Computed values

Compound & Case & Method & Remark & Result \\
\hline
clean (0001) surface of α-quartz SiO2, reconstructed into siloxane bridges & C atom (bonded to 3 H and Al; one of 2 alike) of intact adsorbed AlMe2(OiPr), 0.70 nm⁻² coverage & r²SCAN+rVV10 & - & d_min(C–H) 1.09 Å; largest bond length d(C–H) 1.10 Å; bond distance R(C–Al) 1.95 Å; vertical offset Δz from the highest non-H atom of the pre-adsorption surface 2.7 Å \\
Si(100)-(2×1), with one F on each dimer atom & C atom (in C8H24N4Ta; bonded to 3 H and N; one of 8 alike) of reacted Ta(NMe2)5 (split into C8H24FN4Ta (with F from the slab, with no bond to the surface) and C2H6N (on Si)), coverage 0.85 per nm² & r²SCAN+rVV10 & other products may be lower & d_min(C–H) 1.09 Å; largest bond length d(C–H) 1.10 Å; bond distance R(C–N) 1.45 Å; vertical offset Δz from the highest non-H atom of the pre-adsorption surface 4.3 Å \\
bare GaAs(110) & C atom (bonded to 2 H, C and Ga; C-C 1.53 Å, C-Ga 2.06 Å) of intact adsorbed GaEt3, coverage 0.74 per nm² & r²SCAN+rVV10 & at best metastable, as a reacted form is lower & d_min(C–H) 1.09 Å; largest bond length d(C–H) 1.10 Å; vertical offset Δz from the highest non-H atom of the pre-adsorption surface 1.5 Å \\
clean wz-ZnO(10-10) surface & C atom (in C2H6N; bonded to 3 H and N; one of 2 alike) of the adsorbed product of the step Zr(NMe2)4 → Zr(NMe2)3* + NMe2*, 0.75 nm⁻² coverage & r²SCAN+rVV10 & the product may have lower forms & d_min(C–H) 1.09 Å; largest bond length d(C–H) 1.10 Å; bond distance R(C–N) 1.47 Å; vertical offset Δz from the highest non-H atom of the pre-adsorption surface 2.3 Å \\
clean AlN(10-10) surface & C atom (bonded to 3 H and C) of adsorbed Pt(MeCp)Me3 (with a ligand detached from its metal), 1.08 nm⁻² coverage & r²SCAN+rVV10 & partly dissociated, with a bond stretched by over 18% & d_min(C–H) 1.09 Å; largest bond length d(C–H) 1.10 Å; d_C-C 1.49 Å; vertical offset Δz from the highest non-H atom of the pre-adsorption surface 3.1 Å \\
pristine W(110) & C atom (in CH3; bonded to 3 H, and to 3 W of the surface) of the adsorbed product of the step NMe2* → NMe* + CH3* (earlier: NMe2 is adsorbed alone), 0.88 nm⁻² coverage & r²SCAN+rVV10 & the product may have lower forms & d_min(C–H) 1.11 Å; largest bond length d(C–H) 1.13 Å; shortest adsorbate–surface C–W distance 2.26 Å; longest C–W(surf) bond length 2.44 Å; vertical offset Δz from the highest non-H atom of the pre-adsorption surface 1.7 Å \\
bare Ta(110) & C atom (in C2H5Al; bonded to 2 H and Al, and to 3 Ta of the surface) of reacted AlMe3 (split into C2H5Al (on Ta), H (on Ta) and CH3 (on Ta)), coverage 0.81 per nm² & r²SCAN+rVV10 & other products may be lower & d_min(C–H) 1.09 Å; largest bond length d(C–H) 1.15 Å; bond distance R(C–Al) 2.19 Å; shortest adsorbate–surface C–Ta distance 2.17 Å; longest C–Ta(surf) bond length 2.49 Å; vertical offset Δz from the highest non-H atom of the pre-adsorption surface 1.7 Å \\
(110) surface of molybdenum with a 2×1 superstructure of oxygen in threefold hollows at half-monolayer coverage & C atom (bonded to 2 H and 2 C; one of 2 alike) of intact adsorbed tricarbonyl(1,3-cyclohexadiene)ruthenium, 0.89 nm⁻² coverage & r²SCAN+rVV10 & a bond of the surface opens & d_min(C–H) 1.09 Å; largest bond length d(C–H) 1.10 Å; d_min(C–C) 1.50 Å; upper end of the C–C bond-length range 1.54 Å; vertical offset Δz from the highest non-H atom of the pre-adsorption surface 4.7 Å \\